Q: What does r2SCAN shifted to the HSE06 gap give for Na3U3NpN8 in R-3m?
A: The refractive index perpendicular to the c axis at 589 nm is 2.75 and the nc(589 nm) is 2.13.

Q: What does r2SCAN shifted to the HSE06 gap+SOC give for BiBO3 in P2_1/c?
A: The index of refraction at 53° to the a-axis for a wavelength of 589 nm is 2.09, the refractive index at 589 nm for light polarized along b is 2.13 and the n(589 nm) at 34° from c is 2.18.